Simulation summary

compound; space group; case; theory; result
SrAuBi2; P4/nmm; (100) surface, 4.7 Å film; r2SCAN meta-GGA; DOS near E_F (about ±0.2 eV) 0.320 states/eV per atom
monoclinic InGa₂BP₄; Pm, no. 6; -; r2SCAN meta-GGA; incompressibility 92 GPa
monoclinic Cs₄RuO₄(010); C2/m, no. 12; film thickness 13.2 Å; BEEF-vdW; largest on-site spin moment 1.274 Bohr magnetons
monoclinic Hf₂CoNi₆(001); C2/m, no. 12; film thickness 17.8 Å; GGA-PBEsol; surface energy per unit area 2.50 J/m^2
tetragonal BaGd₂PdO₅(101); P4/mbm, no. 127; film thickness 4.4 Å; GGA-PBEsol; magnetization M 1.56 μB/atom
tetragonal MgCdHg₂S₄; P4̄m2, no. 115; -; GGA-PBEsol; atomic volume 24.5 Å³ per atom
rhombohedral TlFeF₆; R3̄, no. 148; neutral F self-interstitial, simulation box of 32 atoms; r2SCAN meta-GGA; "total magnetization of the cell 19 Bohr magnetons; largest on-site spin moment 4.263 Bohr magnetons"
monoclinic Sc₃In₂Al₃N₈; P2/m, no. 10; Sn at the Al position (site 1 of 2), substitution level 1/6; PET-OMat-S (machine-learned potential); ΔE_sub 3.74 eV